Calculated properties

BiLaO3 (R3c) / r2SCAN+rVV10 / shear modulus 19 GPa / Young's modulus 52 GPa
Nb3LiO8 (P2_1/c) / r2SCAN / shear modulus 61 GPa / Young's modulus 154 GPa
Ta11MgSi24 (C2) / r2SCAN / shear modulus 141 GPa / Young's modulus 336 GPa
Cu8As (Cmcm) / r2SCAN / shear modulus 43 GPa / Young's modulus 118 GPa
GaPtY (Pnma) / r2SCAN / shear modulus 34 GPa / Young's modulus 93 GPa
SrCaAl2Si2N6 (P1) / r2SCAN / shear modulus 100 GPa / Young's modulus 251 GPa
NiCr3P4 (Pm) / r2SCAN / shear modulus 105 GPa / Young's modulus 239 GPa
SnLa2CaO6 (R-3) / r2SCAN / shear modulus 56 GPa / Young's modulus 143 GPa
MoSc3N4 (C2/m) / r2SCAN / shear modulus 174 GPa / Young's modulus 416 GPa
HfY4N5 (I4) / r2SCAN / shear modulus 138 GPa / Young's modulus 331 GPa
wurtzite CdO (P6_3mc) / r2SCAN / shear modulus 15.3 GPa / Young's modulus 43.7 GPa
AgLaLiTe4 (P4/nmm) / r2SCAN+rVV10 / shear modulus 10 GPa / Young's modulus 27 GPa
Hg4Se3S (P-4m2) / r2SCAN / shear modulus 13 GPa / Young's modulus 36 GPa
La4As3 (I-43d) / r2SCAN / shear modulus 31 GPa / Young's modulus 81 GPa
NbSi (Pnma) / r2SCAN+rVV10 / shear modulus 105 GPa / Young's modulus 268 GPa
Ga2Cu2Tb (P4/nmm) / r2SCAN / shear modulus 42 GPa / Young's modulus 110 GPa